Computed values

Formula, System, Method, Remark, Energy relative to AbBcBbA BcCaCcB stacking [meV per unit cell], Interlayer spacing between the facing atomic planes [Å], Electrostatic potential step (vacuum above minus below) [mV], Interlayer shear mode of rigid layers [cm-1], Interlayer breathing mode of rigid layers [cm-1]
a bilayer of WSiGeN4 (N-Si-N-W-N-Ge-N from the bottom) in AbBcBbA CaAbAaC stacking, "sites lettered from the bottom, anions in capitals", optB86b-vdW, not checked against measurements, -5.77, 2.910, -1149.4, 15.5, 25.6